[HISS] Mg15Mn (space group P-6m2), point defect Au_Mg (site 2 of 5), sublattice concentration 1/30 (remark: doubtful): total magnetization of the cell = 8.378 Bohr magnetons
[DFT-PBEsol] ScIrCoIn (space group F-43m), (110) surface, 4.4 Å film: WF = 3.77 eV
[DFT-PBEsol] W2Mo2Co (space group Cm) (remark: without LO-TO splitting): highest Γ-point phonon frequency = 245 cm⁻¹
[DFT-r2SCAN] NaAgC2N2 (space group R-3m), point defect Hg_Ag, sublattice concentration 1/4 (remark: doubtful): average distance from the impurity site to the 2 nearest atoms = 1.997 angstrom
[r2SCAN+SOC] CrB-type nickel monoboride, point defect Sb_Ni, sublattice concentration 1/12: density of electronic states g(E) within roughly 0.4 eV on either side of the Fermi level = 0.432 states/eV per atom
[r2SCAN+SOC] HfTi2Si2 (space group P4/mbm), (100) slab, 6.9 Å thin film: density of electronic states g(E) within roughly 0.2 eV on either side of the Fermi level = 1.049 states/eV per atom
[DFT-r2SCAN] In4P3As (space group Pmm2), Sb substituting for As, 1 in 4: substitution energy = 0.56 eV
[DFT-HSE06] LaYCu2 (space group Fm-3m), (110) slab, 12.4 Å thin film: calculated band gap = 0.00 eV
[r2SCAN+rVV10] PtAgO2 (space group C2/m), (010) surface, 7.7 Å film: surface energy = 2.09 J m⁻²
[DFT-PBEsol] NaCrSe2 (space group P-3m1), point defect Ni_Cr, sublattice concentration 1/9: total magnetization of the cell = 25 Bohr magnetons, maximum atom-resolved spin moment = 2.927 Bohr magnetons
[DFT-HSE06] InAl2As3 (space group Cmc2_1): E_f = -0.53 eV/atom
[optB86b-vdW] Ti3Ni4Si4 (space group C2/m), point defect Hf_Ti (6-fold site), sublattice concentration 1/9 (remark: doubtful: it includes the strain energy of another functional's geometry): substitution energy = -0.40 eV
[DFT-PBEsol] AlGeTe3, neutral Ge vacancy in a sheet, 40-atom cell, from the pure elements: E_form = 1.97 eV
[GAM] Ti3Rh6FeCo2 (space group C2/m) (remark: not the ground state; doubtful: it relaxed to a cell whose proportions differ from the given one's by over 8%): density of electronic states g(E) within roughly 0.4 eV on either side of the Fermi level = 0.931 states/eV per atom, degree of spin polarisation around E_F = -67.43 %, maximum atom-resolved spin moment = 3.297 Bohr magnetons
[MACE-MPA-0 (machine-learned potential)] Sc2HfIn3 (space group P4/mmm): E_f = -0.34 eV/atom
[DFT-PBEsol] Ca2Ru2O7 (space group Imma) (remark: doubtful): density of electronic states g(E) within roughly 0.4 eV on either side of the Fermi level = 0.496 states/eV per atom, degree of spin polarisation around E_F = 7.06 %, maximum atom-resolved spin moment = 0.977 Bohr magnetons
[DFT-r2SCAN] Ti2WAl (space group P4/mmm), (110) slab, 9.1 Å thin film: density of electronic states g(E) within roughly 0.2 eV on either side of the Fermi level = 0.919 states/eV per atom
[DFT-HSE06] CaZnSn (space group F-43m), (110) slab, 9.3 Å thin film: VBM depth below vacuum = 3.59 eV
[DFT-HSE06] Nb3B4 (space group C2/m), point defect Cl_B (9-fold site), sublattice concentration 1/20: density of electronic states g(E) within roughly 0.4 eV on either side of the Fermi level = 0.261 states/eV per atom
[DFT-HSE06] ZrNH (space group F-43m), (110) surface, 5.3 Å film: surface energy = 1.48 J m⁻²
[DFT-HSE06] Y3Sc2 (space group C2/c), (001) surface, 12.4 Å film: calculated band gap = 0.00 eV
[DFT-HSE06] BeCdGeO4 (space group I-4), point defect Pb_Ge, sublattice concentration 1/5 (remark: doubtful: it includes the strain energy of another functional's geometry): substitution energy = 4.17 eV
[vdW-DF2] dititanium nitride (Ti2N) (space group P-31m), (10-11) slab, 6.5 Å thin film (remark: doubtful: it includes the strain energy of another functional's geometry): surface energy = 1.93 J m⁻²
[DFT-HSE06] MnAg3S4 (space group I-42m): density of electronic states g(E) within roughly 0.2 eV on either side of the Fermi level = 0.271 states/eV per atom, degree of spin polarisation around E_F = 98.46 %, maximum atom-resolved spin moment = 3.154 Bohr magnetons
[r2SCAN+rVV10] MnFe4Co (space group P3m1), point defect Mn_Fe^{0} (next to 3 Co, 6 Fe and 3 Mn), simulation box of 54 atoms: density of electronic states g(E) within roughly 0.4 eV on either side of the Fermi level = 1.277 states/eV per atom
[DFT-r2SCAN] Mn3Co (space group Fm-3m), (110) surface, 7.9 Å film: net magnetic moment μ = 3.33 Bohr magnetons per atom
[DFT-HSE06] ScGeTe3, isolated sheet: density of electronic states g(E) within roughly 0.4 eV on either side of the Fermi level = 0.305 states/eV per atom
[DFT-HSE06] CaPbO3 (space group Pnma), (100) surface, 5.9 Å film: electron affinity = 4.30 eV
[DFT-PBEsol] MgLa2Pd3As4 (space group P-4m2), point defect V_La^{0}, simulation box of 40 atoms: density of electronic states g(E) within roughly 0.4 eV on either side of the Fermi level = 0.365 states/eV per atom
[DFT-r2SCAN] Sc2InAl3N6 (space group P-3m1), point defect Ge_Al (site 2 of 2), sublattice concentration 1/12: unit cell dimension a = 3.047 angstrom, c = 14.99 angstrom, average distance from the impurity site to the 6 nearest atoms = 2.077 angstrom, relative change in volume per atom = 0.258 %
[DD-r2SCANH] Tl2ReCl6 (space group Fm-3m), point defect Br_Cl, sublattice concentration 1/24 (remark: not the ground state): calculated width of the largest electronic gap close to E_F = 3.046 eV, calculated HOMO-LUMO gap = 3.046 eV, total magnetization of the cell = 10 Bohr magnetons, maximum atom-resolved spin moment = 2.699 Bohr magnetons
[PET-MAD-S 1.6 (machine-learned potential)] Cs2Po5 (space group C2/m): Hill shear modulus = 8.02 GPa, Young's modulus (Voigt–Reuss–Hill average) = 21.08 GPa, Voigt-Reuss-Hill Poisson ratio ν_VRH = 0.315, polycrystalline longitudinal sound velocity = 2.084 km s⁻¹, speed of sound (shear waves, polycrystal) = 1.083 km s⁻¹, Debye temperature from elastic constants = 101.1 K